When the (021) surface of Ca2InRuO6 in C2/m is calculated with r2SCAN meta-GGA (remark: may be polar), the surface energy per unit area is 1.42 J/m^2. When a tetragonal Al₄C₂SeS(110) slab in I4̄ is calculated with r2SCAN meta-GGA, the surface energy per unit area is 1.53 J/m^2. When an orthorhombic Tl₅HgTe₂(010) slab in Pbam is calculated with r2SCAN meta-GGA, the surface energy per unit area is 0.21 J/m^2. When a cubic CuRu₄Ta₃(110) slab in Im3̄m is calculated with r2SCAN meta-GGA, the surface energy per unit area is 2.63 J/m^2.